{"compound": "amorphous oxide with a metal composition of In:Ga:Zn = 1:3:6", "system": "13 non-hydroxyl O atoms (those within 4 Å of the defect) at interstitial H (charge +1; as a hydroxyl; nearest metals Ga at 2.4 Å, Ga at 2.5 Å, Zn at 2.8 Å, In at 3.4 Å and Zn at 3.5 Å)", "method": "r2SCAN", "remark": "not checked against measurements; a learned potential made the glass; without the cell's charged background, about 0.2 eV higher per unit of positive charge", "initial-state ⟨EB(defect) − EB(no defect)⟩ for the O 1s level of the same atoms [eV]": 0.18}
{"compound": "a-InGaZnO₄ with 6.9 surface OH sites per nm²", "system": "band of the bend of OH bonded to two Zn (the lower in wavenumber of 2 such; one mode per cell) at the reacting site after the step O-H* + MoO2Cl2 → O-MoO2Cl* + HCl, supercell cross-section 1.2 nm²", "method": "r2SCAN+rVV10", "remark": "such values missed their lab check in r2SCAN+rVV10; one small patch, and a learned potential made the glass; the product may have lower forms", "band position (harmonic approximation) [cm⁻¹]": 616, "harmonic band position after H → D exchange [cm⁻¹]": 453}
{"compound": "polar orthorhombic (Pca21) ZrO₂ with Al on 6.25% of the cation sites and Cl on 3.12% of the anion sites", "system": "at zero stress, single quasirandom Zr₃₀Al₂O₆₂Cl₂ supercell without domain walls, tensor axes: 1 long axis, 3 along P (P = 0 in fluorite)", "method": "HSE06", "remark": "not checked against measurements", "piezoelectric tensor element e33 [C m⁻²]": -1.87, "piezoelectric tensor element e31 [C m⁻²]": -3.12, "piezoelectric tensor element e32 [C m⁻²]": -2.30, "piezoelectric tensor element e15 [C m⁻²]": -0.55, "piezoelectric tensor element e24 [C m⁻²]": 0.36}
{"compound": "amorphous In-Zn mixed oxide with a molar In-to-Zn ratio of 2:1", "system": "In atom (with a share of the trapped electrons; neighbours O at 2.15, 2.23, 2.25 and 2.37 Å; nearest metal In at 3.02 Å; 3.83 Å from the defect) at interstitial H (charge -1; as a hydroxyl; nearest metals In at 2.6 Å, In at 2.8 Å, In at 2.8 Å, In at 2.8 Å and In at 3.2 Å)", "method": "HSE06 on r2SCAN geometries", "remark": "such values missed their lab check, which had only other elements; a learned potential made the glass; it may ionize in a larger cell; metals trap two of the electrons, and in HSE06 such forms are almost never as stable as charge +1; includes a lasting rearrangement of the glass", "¹¹⁵In nuclear quadrupole coupling constant (C_Q) [MHz]": -177, "EFG asymmetry parameter η": 0.66}
{"compound": "Ga vacancy near the pseudomorphic Al₀.₅Ga₀.₅N/GaN(0001) interface", "system": "6.2 Å into GaN from interface 1, Ga-face (0001) GaN against Al₀.₅Ga₀.₅N, site bonded to 4 N, EF at the GaN VBM, μ_Ga from α-Ga", "method": "HISS", "remark": "one site in one model; a broken-symmetry spin state; a hybrid's energy for a metal is a doubtful reference; not checked against measurements", "formation energy (q = +1) [eV]": 6.71}
{"compound": "cubic metallic rhodium", "space_group": "Fm3̄m, no. 225", "system": "(5 3 1̄) free surface, unreconstructed (110) vicinal", "method": "r2SCAN+rVV10 on rescaled PBEsol geometries", "remark": "not checked against measurements; run without spin, though a magnetic state lies lower", "WF [eV]": 4.68}
{"compound": "amorphous In-Zn mixed oxide with a molar In-to-Zn ratio of 1:3", "system": "O atom (bonded to 1 In and 4 Zn; 2.66 Å from the defect) at an O vacancy holding one H (charge -1; as H on metal; the missing O was bonded to 1 In and 3 Zn; nearest metals Zn at 1.9 Å, Zn at 2.1 Å, Zn at 2.1 Å, In at 2.2 Å and Zn at 3.1 Å)", "method": "r2SCAN", "remark": "not checked against measurements; a learned potential made the glass; it may ionize in a larger cell; metals trap two of the electrons, and in HSE06 such forms are almost never as stable as charge +1; without the cell's charged background, about 0.2 eV higher per unit of positive charge; with the core hole its sign may differ", "initial-state chemical shift of the O 1s binding energy from its mean in the defect-free film [eV]": 0.37, "defect-induced initial-state shift in the O 1s binding energy of the same atom [eV]": 0.04}
{"compound": "V_O with 2 added H near the a-La₂O₃/a-SiO₂ interface", "system": "distance from interface 1 into the amorphous SiO₂: 1.6 Å", "method": "HSE06", "remark": "one site in one model; the defect moves or rebonds away from this site; the passivant doesn't stay bonded at the defect; an unsure charge correction; its depth differs with its charge; not checked against measurements", "passivation reaction energy at the midgap Fermi level of amorphous La₂O₃, chemical potential set by H₂ molecules (negative if exothermic) [eV]": -1.94}
{"compound": "intermediate complex in the ligand exchange ReF₆ + AlH₃ → ReHF₅ + AlH₂F in the gas phase", "system": "doublet, before the old bond breaks but after the new one forms", "method": "PBE0-D3(BJ)//ωB97X-D3(BJ)", "remark": "not checked against measurements; strong spin-orbit coupling is left out", "relative enthalpy ΔH at 298 K (isolated reactants taken as zero) [kJ/mol]": -115.4}
{"compound": "antiferrodistortive strontium titanium oxide", "system": "Rh_Ti, defect charge 0, electron spin 1/2, point symmetry ~C1", "method": "HSE06", "remark": "some of the distortion may be the host's own", "summed spin population Σρ(O) [electrons]": 0.34, "summed spin population Σρ(Rh) [electrons]": 0.66, "summed spin population Σρ(Sr) [electrons]": 0.00, "summed spin population Σρ(Ti) [electrons]": -0.01}
{"compound": "amorphous In-Ga-Zn oxide (In:Ga:Zn = 3:2:1)", "system": "Zn atom (with a share of the trapped electrons; neighbours O at 1.94, 2.04 and 2.21 Å; nearest metal Ga at 2.51 Å; 1.56 Å from the defect) at an O vacancy (charge 0; the missing O was bonded to 1 Ga and 3 Zn; nearest metals Zn at 1.6 Å, Ga at 1.7 Å, Zn at 2.3 Å, Zn at 2.5 Å and In at 3.2 Å)", "method": "LAK ΔSCF on r2SCAN geometries", "remark": "not checked against measurements; a learned potential made the glass", "ΔEB(Zn 2p) with respect to the pristine-film Zn average [eV]": -0.23}
{"compound": "encounter complex in the gas-phase protolytic reaction of Ta(CH₃)₂(OH)Cl₂ with H₂O yielding Ta(CH₃)(OH)₂Cl₂ and CH₄", "system": "S = 0", "method": "ωB97X-D3(BJ)", "Ta–C distance (bond broken in the reaction) [Å]": 2.18, "Ta-C Mayer bond order (bond broken by the reaction)": 1.06, "H–O distance (bond broken in the reaction) [Å]": 0.97, "H-O Mayer bond order (bond broken by the reaction)": 0.94, "Ta–O distance (bond formed in the reaction) [Å]": 2.36, "Mayer bond order of the new Ta–O bond made by the reaction": 0.37}
{"compound": "reaction WCl5(g) + 5/2 H2(g) → W(s) + 5 HCl(g)", "method": "ωB97M(2) with measured sublimation enthalpies", "remark": "the same calculation in ωB97M-V missed its lab check", "enthalpy of reaction at 298 K [eV]": 0.24}
{"compound": "hexagonal cadmium(II) selenide", "system": "Au_Cd", "method": "r2SCAN+rVV10 with HSE06 band edges", "remark": "a further charge may be stable; this method missed its lab check", "highest stable charge state [e]": 0.00, "minimum stable charge q_min [e]": -1}
{"compound": "cubic carbon", "space_group": "Fd3̄m, no. 227", "system": "(S_C + O_C) complex, charge +1, spin 1/2, about Cs symmetry, nucleus: O with 2 C at 1.39 Å, part of the defect, 2.02 Å from the atom with the most spin", "method": "HSE06", "a_iso(¹⁷O) [MHz]": -154, "anisotropic ¹⁷O hyperfine coupling constant b (A∥ = a + 2b) [MHz]": -12.5, "¹⁷O CQ [MHz]": -13.4, "EFG asymmetry parameter η": 0.76, "atomic spin population (Voronoi partitioning) [electrons]": 0.088, "s-projected spin magnetization within the atom's PAW sphere [electrons]": 0.016}
{"compound": "TaN(001)/a-HfO₂/TaN(001) (+4.8 O/nm²)", "system": "Hf atom (bonded to 6 O at 2.06 to 2.36 Å and 1 N at 2.51 Å; 2.6 Å from the defect's centre; 2.9 Å into the amorphous HfO2 from the electrode's outer plane) at H on O's site (1.9 Å into the amorphous HfO2 from the electrode's outer plane) in a stack", "method": "LAK ΔSCF on r2SCAN geometries", "remark": "atoms' shifts narrowly missed their lab check; one small model of the interface; the stack has a lower, rebuilt form; includes a wider rearrangement of the stack; atoms move off their sites; the oxide's binding energies are probably too high", "Hf 4f XPS binding energy difference (solid vs. Fermi level minus gas-phase HfF₄ vs. vacuum level) [eV]": -7.95}
{"compound": "Th diffusion along the Σ3 (111)[1-10] symmetric tilt grain boundary in fcc Ir", "method": "PBEsol", "remark": "the same calculation in r2SCAN missed its lab check", "Ea along [11̄0], with any defect formation energy included [eV]": 3.07, "Ea along [112̄], with any defect formation energy included [eV]": 3.07, "activation energy in the easiest direction minus the bulk value [eV]": -0.31, "Qgb,min − Q_bulk + E_seg [eV]": -0.52}
{"compound": "elementary step MoCl₅* → MoCl₄* + Cl* on the Si termination of tetragonal MoSi₂(112) at 5.6 nm⁻² I precoverage", "system": "cell cross-section 1.24 nm^2", "method": "r2SCAN+rVV10//rev-vdW-DF2", "remark": "this method puts whole depositions too far uphill; the surface itself rearranges; the layer rearranges into a higher form than its reference, and a lower one may exist; the search may have missed a lower arrangement of the layer", "energy change of the surface reaction, each species adsorbed on its own [eV]": -0.10}
{"compound": "polar Pca2₁ Hf₀.₅Zr₀.₅O₂ with cation-site fractions of 3.12% Ca and 3.12% W", "system": "0 GPa, Hf₁₅Zr₁₅CaWO₆₄ quasirandom supercell, single configuration", "method": "LDA", "remark": "not checked against measurements", "a [Å]": 5.199, "lattice constant b [Å]": 5.000, "unit-cell parameter c [Å]": 5.020}
{"compound": "(101) surface of α-cristobalite SiO₂ with 4.9 Q³ silanols/nm²", "system": "band of the Si-O stretch of OH bonded to Si (mixed with the bend of OH bonded to Si; motion of the slab's own bonds; the lower in wavenumber of 2 such; one mode per cell) at the reacting site after the step O-HfCl3* + iPrOH → O-HfCl2(OiPr)* + HCl (earlier: HfCl4 binds at O-H and loses Cl as HCl), supercell cross-section 1.6 nm²", "method": "PBEsol", "remark": "another conformer than in r2SCAN+rVV10; the product may have lower forms", "average length of the stretching bonds [Å]": 1.631}
{"compound": "amorphous Al2O3 with 7.2 OH per nm²", "system": "Ru atom (in a molecule with no bond to the surface; bonded to 7 C) of intact adsorbed tricarbonyl(1,3-cyclohexadiene)ruthenium, coverage 0.90 per nm²", "method": "r2SCAN ΔSCF on r2SCAN+rVV10 geometries", "remark": "its lab check passed, but had no case like this; one small patch, and a learned potential made the glass; the surface is metastable, as it has a lower form; its calibration, in a metal, may not carry over; less sure for a transition metal in a compound", "EB(Ru 3d5/2) (adsorbate-free surface E_vac = 0, calibrated to one experimental line) [eV]": 287.25}
{"compound": "atomic H on a single ZrS₂ sheet (1T polytype, isolated adatom)", "method": "r2SCAN+rVV10", "remark": "may depend on the cell and k-mesh", "d_min(adatom–S) at the saddle point of the lowest-energy hopping path [Å]": 1.68, "height above the topmost atom of the clean surface at the saddle point of the lowest-barrier hop [Å]": 0.19, "Bader charge at the saddle point of the lowest-barrier hop [e]": 0.21, "adatom spin moment magnitude (Hirshfeld) at the lowest-barrier hopping saddle point [μ_B]": 0.00}
{"compound": "clean Al(110) surface after addition of 2.2 O/nm²", "system": "recoil ejection of AlO from the surface, kick along the outward normal to the entire AlO group with the ligands it shares with neighbours, 6 Al–Al, 1 Al–O and 2 O–Al surface bonds, Al 1.29 Å beneath the top atom, cell area 0.90 nm², 0 K", "method": "RPBE on r2SCAN geometries", "remark": "the same calculation in r2SCAN missed its lab check on differences between elements' cohesive energies", "neutral AlO removal energy at frozen geometry [eV]": 6.03}
{"compound": "interstitial H in amorphous In-Ga-Zn oxide (In:Ga:Zn = 3:1:2)", "system": "168-atom sample no. 2", "method": "HISS + transition-state theory with r2SCAN prefactors", "remark": "a learned potential made the glass; the activation energy is too high, to judge by measurements", "log D0 (base 10, D0 in cm²/s) from the Arrhenius relation D = D0 exp(-Ea/kT), q = +1, 100 to 400 °C": -1.0}
{"compound": "(001)-oriented polar orthorhombic Hf₀.₅Zr₀.₅O₂ film (space group Pca2_1) between two short-circuited RuAl(110) electrodes", "system": "8 cation planes thick, ordered alloy, CsCl-type RuAl strained to fit the film, abrupt single-domain model, polarization counted from cubic fluorite, with 1 O added for each outermost cation at its top interface, at the top electrode", "method": "PBEsol on r2SCAN+rVV10 geometries", "remark": "the same calculation in r2SCAN+rVV10 missed its lab check; an electrode reconstructed; includes any change in the interface's bonding", "electron barrier change ΔΦn upon polarization switching (away from the electrode minus toward it) [eV]": 0.10}
{"compound": "reaction of [Zr(OH)₄(H₂O)₂] with C₇H₅NO₄ in water to give [Zr(C₇H₃NO₄)(OH)₂(H₂O)₂] and 2 H₂O", "system": "ligand, in any protonation state: dipicolinate", "method": "r2SCAN-D4/SMD//B3LYP-D4 with 12 explicit outer waters", "remark": "not checked against measurements, and ωB97M-V/SMD's mean absolute error on binding constants is 2.5 log units", "decadic logarithm of Keq at 25 °C": 16.7}
{"compound": "adsorbate-free InAs(110)", "system": "neutral O atom on As's site, periodic surface cell, 1.57 nm²", "method": "RPBE//r2SCAN+rVV10", "remark": "r2SCAN+rVV10 missed its lab check", "energy change on moving the atom from the sixth layer to the top layer [eV]": -0.51, "ΔE_seg from layer 6 to layer 2, negative when the atom prefers layer 2 [eV]": -0.19, "ΔE_seg(L6→L3), negative for favourable segregation [eV]": 0.09, "ΔE(6→4), negative when favorable [eV]": -0.04}
{"compound": "unsupported 6-cation-layer (111) slab cleaved from ferroelectric o-Hf₀.₅Zr₀.₅O₂ (Pca21)", "system": "polar axis c, Hf and Zr in alternate planes, with 1 × (OH⁻ added on the positive face and H⁺ added on the negative face), doped with 1 Ge for Hf per 45 Å² cell, dopants in the outermost cation layer at the polarization's negative face", "method": "r2SCAN+rVV10", "remark": "not checked against measurements; includes a lasting rearrangement of the host; sensitive to the arrangement of H; the k-mesh can miss a band edge", "ionisation potential at the positive polar surface [eV]": 6.58, "VBM depth below the vacuum level of the negative polar face [eV]": 5.99, "χ (P⁺ surface) [eV]": 2.95, "electron affinity χ of the negatively poled surface [eV]": 2.36, "theoretical Eg (counting any surface states) [eV]": 3.63}
{"compound": "the reaction Al(CH3)Cl* → AlCl* + CH3* on Al-terminated D023-ZrAl3(110)", "method": "RPBE//rev-vdW-DF2", "remark": "this method puts whole depositions too far uphill", "energy change of the surface reaction, each species adsorbed on its own [eV]": 0.32}
{"compound": "H₂ adsorbed on the Ru/Si-terminated (110) facet of RuSi with CsCl-type structure at an P precoverage of 6.2 per nm²", "system": "cell cross-section 0.97 nm^2", "method": "optB88-vdW//rev-vdW-DF2", "remark": "the same calculation in rev-vdW-DF2 missed its lab check on clean surfaces", "adsorption energy E_ads (negative = bound) [eV]": -0.10}
{"compound": "elemental silicon", "system": "(Bi_Si + Au_Si) complex, charge -1, spin 1/2, about C1 symmetry, nucleus: Si with 4 Si at 2.32 to 2.36 Å, 6.08 Å from the atom with the most spin", "method": "DD-PBE0 on HSE06 geometries", "remark": "the isotropic part lacks core polarization", "²⁹Si Fermi contact term [MHz]": -19.9, "anisotropic ²⁹Si hyperfine constant b (A∥ = a + 2b) [MHz]": -2.81}
{"compound": "cubic tantalum metal", "space_group": "Im3̄m, no. 229", "system": "vacancy-assisted scandium migration, substitutional on the Ta site, paired with V_Ta", "method": "optB86b-vdW on r2SCAN geometries", "remark": "the same calculation in r2SCAN missed its lab check on differences between solutes", "activation energy of diffusion with equilibrium vacancies [eV]": 3.46, "diffusion activation energy at constant vacancy concentration [eV]": 0.27}